Calculated properties

| Formula | System | Functional | Remark | Formation energy from bulk rutile (P42/mnm) and free O₂ molecules at 0 K [meV per cation] | Energy of the parent bulk crystal relative to bulk rutile (P42/mnm) [meV per cation] |
|---|---|---|---|---|---|
| I41/amd TiO₂ (anatase) as a freestanding (100) slab 8 cation layers thick | (2×1) cell, peroxide-type oxygen coverage of 3 added O per 72 Å² on each side | LDA on r2SCAN+rVV10 geometries | not checked against measurements; these methods wrongly put other TiO2 phases below rutile | 259.2 | -35.8 |